Computed values

A Ga atom (bonded to 4 O; 3.93 Å from the defect) at an O vacancy holding one H (charge -1; as H on metal; the missing O was bonded to 1 In and 2 Ga; nearest metals Ga at 1.6 Å, In at 1.6 Å, Ga at 2.2 Å, In at 3.1 Å and Ga at 3.6 Å) in InGaZnO<sub>4</sub> quenched into the amorphous state at 3 K ps⁻¹ was studied in DFT (r2SCAN) (remark: not checked against measurements; a learned potential made the glass; metals trap two of the electrons, and in HSE06 such forms are almost never as stable as charge +1; without the cell's charged background, about 0.2 eV higher per unit of positive charge; with the core hole its sign may differ), where its initial-state Ga 1s binding energy relative to the average for gallium in the defect-free film equals 0.12 eV and its Ga 1s binding energy shift without final-state effects, relative to the same atom in the absence of the defect equals -0.17 eV.

The etch step (*O)Si(CH3)3 + HF(g) → *OH + SiF(CH3)3(g) (HF breaking the last Si-O back bond) on single-silanol-terminated (101) surface of α-cristobalite SiO<sub>2</sub> with a hydroxyl density of 4.9 nm⁻² (1.63 nm² surface cell) was studied in HSE06-D3(BJ)//r2SCAN+rVV10 with a CCSD(T) cluster correction (remark: r2SCAN+rVV10 missed its lab check on barriers; a lower path may exist), where its activation energy from the adsorbed state equals 1.57 eV, its barrier height relative to the separated reactants equals 0.98 eV and its activation energy of the reverse reaction starting from the adsorbed products equals 1.57 eV.

The band of the antisymmetric B-H stretch of BH2 bonded to Ge and Si (one mode per cell) at the reacting site after the step B2H6(g) → BH3* + BH3(g) (at the two atoms of one dimer (bare Si and bare Ge)) on otherwise H-covered Si(001)-2×1 (2.4 nm² cell) was studied in DFT-PBEsol (remark: the product may have lower forms), where its average length of the stretching bonds equals 1.208 Å.

Within DFT-PBEsol, the band of the antisymmetric C-H stretch of CH3 bonded to Si (6 modes per cell) at the reacting site after the step O-H* + SiMe3Cl → O-SiMe3* + HCl on hydroxylated (-111) face of monoclinic-phase HfO<sub>2</sub> with singly coordinated OH at 2.3 nm⁻² and bridging OH at 2.3 nm⁻² (cell area 1.3 nm²) (remark: such values missed their lab check in r2SCAN+rVV10; the product may have lower forms) is found to have a mean harmonic wavenumber weighted by IR intensity of 3029 cm⁻¹.